α-cristobalite SiO₂(101) surface with 4.9 single silanol groups per nm², gain peak (mostly the antisymmetric C-H stretch of CH3 bonded to O) in the infrared difference spectrum (after less before, reacting groups only, field normal to the surface, 20 cm-1 line width) of the step O-HfCl3* + MeOH → O-HfCl2(OMe)* + HCl (earlier: HfCl4 binds at O-H and loses Cl as HCl), 1.6 nm² per periodic cell
functional: r2SCAN+rVV10
remark: such values missed their lab check in r2SCAN+rVV10; the product may have lower forms
band position (harmonic approximation): 3088 cm⁻¹

cubic yttrium oxide, pair made of a hafnium substitutional on yttrium and a nitrogen substitutional on oxygen, charge -1, spin 1/2, on the Y site with 6 O at a mean 2.28 Å, about C1 symmetry, nucleus: Y with 6 O at 2.24 to 2.38 Å, 3.81 Å from the atom with the most spin
functional: DFT-HSE06
spin density integrated over the atom's Voronoi cell: 0.128 electrons
s-projected spin magnetization within the atom's PAW sphere: 0.005 electrons
atomic p spin population ρp (PAW sphere): 0.019 electrons
d-orbital spin population in the atom's PAW sphere: 0.059 electrons
f component of the site's PAW-sphere spin magnetisation: 0.004 electrons

2H-MoS2 (P63/mmc) with Hf on 4.17% of the Mo sites (7.7×10²⁰ cm⁻³), bulk layered crystal, periodic array of neutral dopants, at the undoped r2SCAN+rVV10 lattice, no spin-orbit coupling
functional: TASK on r2SCAN+rVV10 geometries
remark: not checked against measurements; its carriers just fill a band of the ordered array, and might be free in a random alloy
doping-induced energy shift of the bottom level of the split CB edge manifold: -0.032 eV
spectral weight of the lowest level of the split conduction band edge: 22 %
ΔEC on doping, 2nd-lowest sublevel of the split edge: 0.041 eV
unfolded spectral weight of the second-lowest component of the split conduction band minimum: 55 %
doping-induced conduction band edge shift ΔEc for the third split level from the bottom: 0.102 eV
spectral weight of the third-lowest level into which the conduction band edge splits: 15 %

β-Ga2O3 (space group C2/m), Ca on Ga's site next to Ge on Ga's site, charge +1, spin 1/2, on the Ga site with 4 O at a mean 1.84 Å and the Ga site with 6 O at a mean 2.00 Å, about C1 symmetry, nucleus: O with 3 Ga at 1.84 to 1.96 Å, 2.81 Å from the atom with the most spin
functional: PBEsol on HSE06 geometries
¹⁷O isotropic hyperfine coupling constant: -10.1 MHz
A_dip(¹⁷O) (A∥ = A_iso + 2A_dip): -16.4 MHz
¹⁷O NQCC: 3.34 MHz
spin density integrated over the atom's Voronoi cell: 0.104 electrons

clean m-ZrO₂(-111), Si atom (bonded to 2 H and 2 N, and to O of the surface) of intact adsorbed SiH2(NHtBu)2, adsorption density 0.75 nm⁻²
functional: r2SCAN+rVV10
d_min(Si–H): 1.49 Å
d_max(Si–H): 1.68 Å
d_min(Si–N): 1.79 Å
d_max(Si–N): 1.85 Å
adsorbate–surface Si–O bond length: 1.73 Å
vertical offset Δz from the highest non-H atom of the pre-adsorption surface: 1.2 Å

4H-silicon carbide, pair made of a fluorine substitutional on carbon and a gallium substitutional on silicon, 4H polytype, charge +2, on the Si site with 4 C at 1.89 to 1.90 Å and the C site with 4 Si at 1.89 Å, atom: C with 3 Si at 1.85 to 1.88 Å and 1 Ga at 1.93 Å, 1.9 Å from the defect
functional: HSE06 ΔSCF on r2SCAN geometries
remark: such values missed their lab check
C 1s binding energy shift with respect to the corresponding site in the pristine bulk: 0.44 eV
C 1s core-level binding energy shift relative to the average over C sites in the perfect crystal: 0.46 eV

the reaction AlH(CH3)2* → AlH(CH3)* + CH3* on Al-terminated γ-TiAl(110) precovered with 17.5 Al per nm², 1.37 nm² cell
functional: harmonic transition-state theory on r2SCAN+rVV10//rev-vdW-DF2
remark: the same calculation in rev-vdW-DF2 missed its lab check on clean surfaces' barriers; an adsorbed state may be short-lived; the barrier may be far too high, as the top wasn't joined to the reactant; no saddle, as the path falls straight to the products; the slab's lower magnetic state isn't used
200 °C forward rate constant, log10(k/s⁻¹): 8.9
300 °C forward rate constant, log10(k/s⁻¹): 9.5
400 °C forward rate constant, log10(k/s⁻¹): 9.9

surface reaction SiH₂I₂(ads) → SiHI₂(ads) + H(ads) on Co/Si-terminated CoSi(100) with 13.7 Si adatoms per nm², slab cell with a surface area of 1.17 nm²
functional: rev-vdW-DF2
remark: this method missed its lab check on clean surfaces' barriers; it binds differently on the clean surface; the clean surface's value is doubtful
transition-state energy relative to that on the clean surface, both referenced to the gas phase: 1.61 eV

third transition state in the aqueous cleavage of the Si-O bond of Si(OH)2-O in the ring Si(OH)2O(SiH2O)3 (a cluster model of SiO2) by HF2⁻ with NH4⁺, 3 further explicit waters, etchant at 1 mol/L, its parts already together, associative path; at this point: Si-O breaks
functional: B3LYP-D4/C-PCM
Si–O distance to the leaving group: 2.177 Å
modulus of the imaginary frequency ωi: 96 cm⁻¹

amorphous GeS2, reaction Ge-S + HBr → Ge-Br + H-S of one molecule with one Ge-S bond, at one 2.35 Å bond picked for a low transition state, with the attacked Ge bonded to 2 S, and the leaving S to 2 Ge at an angle of 83° to the bond
functional: PBE0-D3(BJ) on r2SCAN+rVV10 geometries
remark: the same calculation in r2SCAN+rVV10 missed its lab check on reaction energies; a learned potential made the glass
reaction energy ΔE referenced to the isolated molecule and the bare glass, negative if favorable: -0.94 eV

H/Si(110) with one H atop every surface Si atom, recoil ejection of H from the surface, kick 50° from the outward normal at a random open azimuth to the outermost H, which has 1 H-Si bond to the surface, 1.25 nm² cell at 0 K, single trajectory after a 4.133 eV recoil
functional: r2SCAN molecular dynamics
restoring force F acting on the recoiling H atom at 3.42 fs: 2.38 eV/Å
restoring force F acting on the recoiling H atom at 10.81 fs: 0.38 eV/Å
restoring force F acting on the recoiling H atom at 30.18 fs: 0.01 eV/Å
restoring force F acting on the recoiling H atom at 50.49 fs: 0.02 eV/Å
restoring force F acting on the recoiling H atom at 79.04 fs: 0.03 eV/Å

the aqueous cleavage of the Si-N bond of SiF3-NHSiH3 (a cluster model of silicon nitride) by HF2⁻ with NH4⁺, 3 further explicit waters, etchant at 1 mol/L, its parts already together, associative path
functional: ωB97M-V/C-PCM//B3LYP-D4
remark: this method missed its lab check; in ωB97M-V/SMD it lies below a neighboring minimum, so is no barrier from that side
G(TS3, Si-O forming) − G(separated reactants) at 25 °C: -0.6 kJ/mol

rearranged amorphous Al₂O₃ with F, one impact of a neutral 25 eV Ar atom, along the surface normal, aimed 0.1 Å off the outermost atom (F), line of flight 0.07 Å from F located 1.3 Å above the top and 0.98 Å from Al at the top, substrate at 0 K, depths positive below the host's highest atom, negative above
functional: r2SCAN molecular dynamics
remark: one trajectory, not a mean; a learned potential made the glass
projectile nearest-neighbour distance after 1.2 fs: 3.22 Å
projectile nearest-neighbour distance after 7.1 fs: 2.57 Å
projectile nearest-neighbour distance after 13 fs: 1.95 Å
projectile nearest-neighbour distance after 20.5 fs: 1.54 Å
projectile nearest-neighbour distance after 39.8 fs: 2.90 Å
projectile nearest-neighbour distance after 67 fs: 2.70 Å

a shorted capacitor of wurtzite Al0.67Sc0.33N (0001) between Pt(111) electrodes, 8 cation planes thick, ordered alloy with zigzag chains of the rarer cation, fcc Pt strained to fit the film, abrupt single-domain model, with Nb in place of the metal of the electrode's first plane at its top interface, at the bottom electrode
functional: PBEsol on r2SCAN+rVV10 geometries
remark: the same calculation in r2SCAN+rVV10 missed its lab check; an electrode reconstructed; includes any change in the interface's bonding
electron barrier change ΔΦn upon polarization switching (away from the electrode minus toward it): -0.42 eV

a-In-Ga-Zn-O (In:Ga:Zn = 1:3:2) containing an H_i defect
functional: DFT-HSE06
remark: a learned potential made the glass; not checked against measurements; the RPA puts such levels lower in energy; some of its traps are shallow in r2SCAN, and may ionise in a larger cell
σ of ε(+1/-1) over sites, after any downhill hop at each charge: 0.18 eV

diffusion of C on interstitial sites along the (131) twin boundary in TiSi₂ of C54 type, axes labelled shortest to longest as a, b, c
functional: RPBE
remark: not checked against measurements
migration energy along [10-1]: 1.97 eV
migration energy in the plane, orthogonal to [10-1]: 2.19 eV
migration barrier along the easiest direction, referenced to bulk: 1.13 eV
migration barrier in the easiest direction minus the bulk's, plus the segregation energy: -0.13 eV

ZrSi₂ (zirconium disilicide) (space group Cmcm, #63), vacancy-mediated migration of potassium, substitutional on the Si site, bound to V_Si, lattice parameters c < a < b
functional: DFT-r2SCAN
remark: this method missed its lab check
diffusion activation energy at constant vacancy concentration: 0.87 eV

Ge(100)-(2×1), with one H on each dimer atom, reaction Ge-H* + AlCl3 → Ge-Cl* + AlHCl2 (ligand's swap with surface hydrogen), 1.28 nm² cell
functional: transition-state theory on HSE06-D3(BJ)//r2SCAN+rVV10
remark: not checked against measurements; the products lie above the transition state
log₁₀ of the first-order rate constant for reaction from the adsorbed state, in s⁻¹, at 400 °C: 6.6

beta-Si3N4 (space group P63/m), Ti on Si's site next to interstitial H, net spin 1 μB at charge -2 and 0 μB at charge -3, in a metastable form at charge -2
functional: DFT-HSE06
remark: a lower electronic state was found; the pair isn't bound at some charges; such barriers missed their lab check, and real ones can be far lower
Eb,n (classical, CC diagram, q = -2 before capture): 0.14 eV
Marcus barrier height for electron trapping at the defect with charge -2: 0.14 eV

V_O defect in the interface region of Al₂SiO₅ on GaN(0001), 2.4 Å into the amorphous Al2SiO5 from interface 1, the Ga face, (0001), of GaN against Al2SiO5, total charge 0, reaction: Si-Si + H2 → Si-H + H-Si
functional: HISS + transition-state theory with a kT/h prefactor
remark: one path at one site in one model; the reactants have a lower arrangement; not checked against measurements
log10(kf/s⁻¹) with zero-point energy correction at 125 °C: 4.5
log10(kf/s⁻¹) with zero-point energy correction at 400 °C: 8.2

hydrogen-passivated Si₀.₅Ge₀.₅(100)-2×1 surface with a single H bonded to every dimer atom, etch step (*GeH)(*Si)2SiH + H(g) → (*Si)2SiH2 + *GeH• (H• breaking the Si-Ge dimer bond, from the Si side), at a site with one Si that starts bonded to H at 1.49, Si at 2.35, Si at 2.36 and Ge at 2.46 Å, whose 2.46 Å bond breaks, 1.22 nm² cell
functional: r2SCAN+rVV10
remark: one random arrangement of the alloy
new Si-H bond length in the product: 1.49 Å

pristine TiN(100), surface N atom (bonded to 5 Ti, and to Ti of the adsorbate; 0.1 Å above the adsorbate-free surface's top heavy atom) beside intact adsorbed TiBr4, adsorption density 0.86 nm⁻²
functional: r2SCAN+rVV10
d_min(N–Ti): 2.07 Å
d_max(N–Ti): 2.19 Å
d(N–Ti_ads): 1.97 Å

Nb-substituted NiAl(100) (Al-terminated, one Al → Nb, site depth 2.9 Å)
functional: rev-vdW-DF2
remark: this method missed its lab check on pure metals; the clean slab may be magnetic
substitutional formation energy E_form (Nb supplied by solid niobium, Al removed to solid aluminum): 1.43 eV

the gas-phase dissociative ionization e⁻ + BMe2(NMe2) → BMe2 + NMe2⁺ (rearranged) + 2 e⁻
functional: B2GP-PLYP-D3(BJ)//ωB97X-D3(BJ)
remark: not checked against measurements
minimum energy thermochemically required for the reaction at 0 K: 10.96 eV

gaseous Ru(CO)3(PF3), name: tricarbonyl(trifluorophosphine)ruthenium
functional: binary-encounter-Bethe (BEB) theory on G0W0 levels//ωB97X-D3(BJ)
remark: not checked against measurements
70 eV total electron ionisation (EI) cross-section: 20.3 Å²
100 eV total electron ionisation (EI) cross-section: 20.8 Å²
200 eV total electron ionisation (EI) cross-section: 17.9 Å²
500 eV total electron ionisation (EI) cross-section: 11.3 Å²
1000 eV total electron ionisation (EI) cross-section: 7.04 Å²

clean InAs(111)B-2×2, reaction Zn(CH3)2(g) → ZnCH3* + CH3* (dissociative adsorption) at two atoms of one trimer (bare As and bare As), 1.92 nm² cell
functional: r2SCAN+rVV10
remark: other bonds change too
ZPE contribution to the overall reaction energy, from the separated reactants to the product: 0.07 eV

rhombohedral bismuth selenide, interstitial boron atom
functional: DFT-HSE06
remark: a lower state may be missing; a further charge may be stable; this method missed its lab check
q_max (stable charge states): 3 e
lowest stable net charge: 0.00 e

gas-phase reaction Rh(OAc)3 + H2 → RhH(OAc)2 + AcOH
functional: PBE0-D3(BJ)
remark: not checked against measurements
entropy of reaction at 298 K and 1 bar: 74 J/(mol K)

surface reaction SiH₂Cl₂* → SiHCl₂* + H* over IrSi(011), Si-terminated, axes b < a < c, with a preadsorbed Si density of 7.6 per nm², slab cell with a surface area of 1.57 nm²
functional: harmonic transition-state theory on RPBE//rev-vdW-DF2
remark: a pose with a barely broken bond is lower; an adsorbed state may be short-lived
base-10 logarithm of the per-site reverse rate constant in s⁻¹ at 300 °C and unit coverages: 2.4

hydroxylated monoclinic HfO2(-111), with 2.3 terminal OH and 2.3 bridging OH per nm², C atom (bonded to 2 H, C and Ru) of intact adsorbed RuCpEt(CO)2, coverage 0.76 per nm²
functional: r2SCAN ΔSCF on r2SCAN+rVV10 geometries
remark: not checked against measurements
core-level C 1s binding-energy shift (relative to C bonded to 2 H, C and Ru in gaseous RuCpEt(CO)2): -0.26 eV
initial-state part of the C 1s shift (relative to C bonded to 2 H, C and Ru in gaseous RuCpEt(CO)2): 0.92 eV
final-state (screening) part of the C 1s shift (relative to C bonded to 2 H, C and Ru in gaseous RuCpEt(CO)2): -1.18 eV

amorphous In-Ga-Zn-O (In:Ga:Zn = 3:1:1), H atom (neighbours Zn at 1.57 Å (which has 4 O), In at 1.98 Å (5 O); nearest O at 2.42 and 2.63 Å) at interstitial H (charge -1; as H on metal; nearest metals Zn at 1.6 Å, In at 2.0 Å, In at 2.7 Å, Ga at 3.1 Å and In at 3.4 Å)
functional: LAK on r2SCAN geometries
remark: such values missed their lab check, which had only other elements; a learned potential made the glass; usually not the lowest form at this charge
²H quadrupole coupling constant C_Q: 0.071 MHz
quadrupole asymmetry parameter η: 0.43

alpha-calcium fluoride, niobium substitutional on calcium
functional: DFT-r2SCAN
minimum Nb–F interatomic distance in charge state 0: 2.32 Å
off-centre displacement of the Nb atom at charge 0: 0.00 Å
minimum Nb–F interatomic distance in charge state -1: 2.42 Å
off-centre displacement of the Nb atom at charge -1: 0.09 Å